| Crystal | Space group | Case | Method | Surface energy γ [J/m^2] |
|---|---|---|---|---|
| scandium indium phosphide Sc<sub>2</sub>InP | P6<sub>3</sub>/mmc | (10-10) face | r2SCAN | 0.85 |